MACE-MPA-0 (machine-learned potential) predicts that magnesium metasilicate (C2/m) (+2% isotropic strain within the (001) plane) has an energy relative to the unstrained structure of 4.637 meV per atom and a ⟨σ$_∥$⟩ (tension positive) of 3.495 GPa.
LDA (VWN) predicts that FePdPt$_2$ intermetallic (Pmmm) has a magnetic moment of 0.00 μ_B/atom.
DFT-PBEsol gives wurtzite aluminum phosphide an elastic stiffness coefficient c$_{33}$ of 172.2 GPa and an elastic stiffness coefficient c$_{44}$ of 36.14 GPa.
DFT-PBEsol predicts that scandium aluminum gallium oxide (ScAl$_2$GaO$_6$) (R3) (under +1.12% shear between [1-100] and [0001]) (remark: doubtful) has a direction-averaged hole mass m$_h$ (harmonic mean) of 4.295 m_e.
DFT-PBEsol gives Pb$_5$SSe$_2$Te$_2$ (R3m) (+2.4% isotropic strain within the (0001) plane) a volume of 30.3 A^3/atom.
DFT (LDA) gives SnH (P42/mmc) a mean density of states in a window of roughly ±0.2 eV centred on E$_F$ of 0.310 states/eV per atom and a Fermi velocity averaged over the Fermi surface of 11.10 10⁵ m/s.
PET-OMat-S (machine-learned potential) gives CoNi$_2$Sn$_6$ intermetallic (Immm) a ΔE$_f$ of -0.15 eV/atom.
DFT (r2SCAN) predicts that GeSiO4 (Cmmm) (on the lattice of SnSiO4) has a wavenumber of the lowest-lying optical phonon at the Brillouin zone centre (negative if imaginary) of 150.3 1/cm.